{"compound": "Hf-Pt-Au compound Hf2PtAu", "system": "(001)-oriented slab, film thickness ~13 Å, plane indexed on the ordered lattice, Sc replacing the outermost Hf atoms", "method": "HSE06", "average DOS within approximately ±0.2 eV of the Fermi level [states/eV per atom]": 0.435}
{"compound": "calcium iridium gold germanide Ca2Ir3AuGe4", "space_group": "P-4m2", "system": "neutral calcium vacancy, 40-atom supercell, referenced to the pure elements", "method": "PBEsol", "E_f [eV]": 3.53}
{"compound": "copper(II) metasilicate (CuSiO3)", "space_group": "Pmma", "system": "phosphorus-on-copper substitution, 1 out of 6", "method": "r²SCAN+D3(BJ)", "remark": "not the ground state", "mean dopant-site bond length (CN = 4) [Å]": 1.983, "ΔV/V (per-atom volumes) [%]": 7.042}
{"compound": "Ru-Ir-Co compound Ru2Ir2Co", "space_group": "R3m", "method": "r2SCAN", "remark": "doubtful", "formation energy [eV per atom]": 0.06}
{"compound": "wurtzstannite copper zinc tin sulphide", "system": "indium-on-zinc substitution, 1 out of 4", "method": "r2SCAN", "lattice constant a [Å]": 7.712, "cell length b [Å]": 6.652, "lattice constant c [Å]": 6.343, "mean dopant-site bond length (CN = 4) [Å]": 2.492, "ΔV/V (per-atom volumes) [%]": 2.584}
{"compound": "tetragonal zircon bismuth orthovanadate", "method": "HSE06", "computed width of the largest electronic gap close to EF [eV]": 3.744, "computed HOMO-LUMO gap [eV]": 3.744}
{"compound": "Y-Sc-Pd compound YScPd", "space_group": "Pnma", "system": "(001)-oriented surface, t_film = 8.3 Å", "method": "PBEsol", "average DOS within approximately ±0.2 eV of the Fermi level [states/eV per atom]": 1.274}
{"compound": "Co-Ag-Al compound Co3Ag2Al", "space_group": "C2/m", "system": "(100)-oriented surface, t_film = 16.2 Å", "method": "SOGGA", "remark": "doubtful: the cells may differ in a second way, such as a distortion that only some of them made, so their differences needn't come from the stated change", "total magnetic moment per atom [Bohr magnetons per atom]": 0.77}
{"compound": "Au8Ag3Ga2", "space_group": "Cmmm", "system": "(110) surface, 20.9 Å film", "method": "BEEF-vdW", "remark": "doubtful: it includes the strain energy of another functional's geometry", "surface formation energy [J/m^2]": 0.66}
{"compound": "ordered Sn0.8Ge0.2Se2", "space_group": "P-3m1", "system": "antimony-on-tin substitution (site 2 of 2), 1 out of 12", "method": "r²SCAN+D3(BJ)", "lattice constant a [Å]": 3.783, "lattice constant c [Å]": 31.06, "mean dopant-site bond length (CN = 6) [Å]": 2.744, "ΔV/V (per-atom volumes) [%]": 0.243}
{"compound": "ordered Ta0.5Nb0.5N", "space_group": "P-3m1", "method": "r2SCAN", "average DOS within approximately ±0.4 eV of the Fermi level [states/eV per atom]": 0.277}
{"compound": "Sr-Mg-In compound SrMg2In9", "space_group": "P4/mmm", "system": "gold-on-magnesium substitution, 1 out of 8", "method": "HSE06", "average DOS within approximately ±0.4 eV of the Fermi level [states/eV per atom]": 0.375}
{"compound": "manganese iron cobalt boride MnFe6CoB4", "space_group": "Cmm2", "system": "neutral boron vacancy (next to 2 B and 8 Fe), supercell of 36 atoms", "method": "HISS", "average DOS within approximately ±0.4 eV of the Fermi level [states/eV per atom]": 0.236, "spin polarization near the Fermi level [%]": -15.91, "net μ_spin per cell [Bohr magnetons]": 64.34, "maximum local spin moment [Bohr magnetons]": 3.496}
{"compound": "Hf2Nb3C2N3", "space_group": "C2/m", "system": "(100)-oriented surface, t_film = 13.8 Å", "method": "MVS", "computed band gap [eV]": 0.00}
{"compound": "Hf-Pd-Sn compound HfPd2Sn", "system": "(110)-oriented slab, thickness of about 9 Å, with substitution of the outermost Hf by Mg", "method": "HSEsol", "computed band gap [eV]": 0.00}
{"compound": "Zr10Mo10B2C13", "space_group": "P1", "system": "two solute atoms far from each other", "method": "r2SCAN", "remark": "doubtful: the cells may differ in a second way, such as a distortion that only some of them made, so their differences needn't come from the stated change", "energy of the pair relative to the two isolated defects [eV]": 0.302}